crystal, symmetry, method, mean interband ε2 from 800 to 2500 nm
CaScPd2Ga2, P-3m1, DFT (r2SCAN), 24